DFT results

[r2SCAN] α-MgH2 (P42/mnm): calculated minimum vertical band gap = 5.262 eV